{"formula": "MoSn2S4Se2", "sg": "C2/m, monoclinic", "xc": "rev-vdW-DF2", "mean density of states in a window of roughly ±0.2 eV centred on E_F [states/eV per atom]": 0.558}
{"formula": "IrSn", "sg": "Pm-3m, cubic", "xc": "PBEsol", "mean density of states in a window of roughly ±0.2 eV centred on E_F [states/eV per atom]": 1.077, "average Fermi velocity [10⁵ m/s]": 3.888, "energy relative to the P63/mmc phase [meV/atom]": 300.4}
{"formula": "Ga4AlN2As3", "sg": "R3m, rhombohedral", "case": "under biaxial strain of +1% in the (0001) plane", "xc": "LDA", "mean density of states in a window of roughly ±0.2 eV centred on E_F [states/eV per atom]": 0.071}
{"formula": "Zr2WTi2C5", "sg": "R3m", "case": "+2% uniaxial strain along [0001]", "xc": "OFR2", "mean density of states in a window of roughly ±0.2 eV centred on E_F [states/eV per atom]": 0.226}